{"formula": "Sr3RhN3", "sg": "P63/m", "case": "neutral N vacancy, 28-atom cell", "xc": "TM", "DOS within ~0.4 eV of E_F [states/eV per atom]": 0.638}
{"formula": "Mg4PdAg2", "sg": "R-3m", "case": "Pt_Ag, 1 out of 8", "xc": "mBEEF", "DOS within ~0.4 eV of E_F [states/eV per atom]": 0.326}
{"formula": "Ti4AgZn", "sg": "P4/mmm", "xc": "AM05", "DOS within ~0.4 eV of E_F [states/eV per atom]": 0.791}
{"formula": "Ag5Sn", "sg": "R32", "case": "Pb_Sn, with 25% lead", "xc": "AM05", "DOS within ~0.4 eV of E_F [states/eV per atom]": 0.274}
{"formula": "ScCu2Si", "sg": "Cmcm", "case": "neutral Si_Cu, 32-atom supercell", "xc": "HISS", "DOS within ~0.4 eV of E_F [states/eV per atom]": 0.226}
{"formula": "NaCl-type cadmium telluride", "xc": "GGA-PBEsol", "DOS within ~0.4 eV of E_F [states/eV per atom]": 0.492, "G_Hill [GPa]": 21.96, "VRH-averaged elastic modulus E [GPa]": 58.38, "second-order elastic constant C11 [GPa]": 106.4, "second-order elastic constant C12 [GPa]": 32.16, "second-order elastic constant C44 [GPa]": 15.24, "experiment": "CdTe (F-43m): shear modulus = 14.2 GPa; CdTe (cubic, F-43m): Young's modulus = 36.52 GPa"}
{"formula": "HfW2MoSi8", "sg": "Fmmm", "case": "As substituting for Si (next to 1 Mo, 5 Si and 4 W), 1 in 16", "xc": "r2SCAN+SOC", "DOS within ~0.4 eV of E_F [states/eV per atom]": 0.257}
{"formula": "Y2Cu4GaAl3", "sg": "C222", "xc": "HSE12s", "DOS within ~0.4 eV of E_F [states/eV per atom]": 0.415}
{"formula": "ZrCuAgSi2", "sg": "F222", "xc": "GGA-PBEsol", "remark": "doubtful: it relaxed to a cell whose proportions differ from the given one's by over 8%", "DOS within ~0.4 eV of E_F [states/eV per atom]": 0.282, "energy relative to the composition-weighted average of ZrCu2Si2 and ZrAg2Si2 in their I4/mmm forms [meV/atom]": 32.91}
{"formula": "copper bismuth oxide", "sg": "I4/mmm", "case": "Al_Cu, 1 out of 5", "xc": "HSE", "DOS within ~0.4 eV of E_F [states/eV per atom]": 0.075}
{"formula": "Zr2VPt", "sg": "P4/mmm", "case": "neutral Vac_Pt, 32-atom supercell", "xc": "r²SCAN", "DOS within ~0.4 eV of E_F [states/eV per atom]": 0.740, "spin polarisation near the Fermi level [%]": -39.45, "M_tot per cell [Bohr magnetons]": 13.33, "max. atomic spin moment m_s [Bohr magnetons]": 2.037}
{"formula": "Mg2Ir5ZnB2", "sg": "P4/mbm", "case": "neutral V_B, 40-atom supercell", "xc": "BEEF-vdW", "DOS within ~0.4 eV of E_F [states/eV per atom]": 0.474}
{"formula": "Mg4FeCu15In4", "sg": "R3m", "xc": "r2SCAN+rVV10", "DOS within ~0.4 eV of E_F [states/eV per atom]": 0.406, "spin polarisation near the Fermi level [%]": -4.90, "max. atomic spin moment m_s [Bohr magnetons]": 2.982}
{"formula": "L12 Ni3Sn", "case": "Ge_Ni, 1 out of 24", "xc": "r²SCAN", "DOS within ~0.4 eV of E_F [states/eV per atom]": 0.573}
{"formula": "EuBi2O4Cl", "sg": "P4/mmm", "xc": "BEEF-vdW", "DOS within ~0.4 eV of E_F [states/eV per atom]": 0.479, "spin polarisation near the Fermi level [%]": 99.44, "max. atomic spin moment m_s [Bohr magnetons]": 6.020}
{"formula": "TaSn2PtSe8", "sg": "P3m1", "case": "Ga_Sn (site 2 of 2), with 25% gallium", "xc": "MS1", "DOS within ~0.4 eV of E_F [states/eV per atom]": 0.324}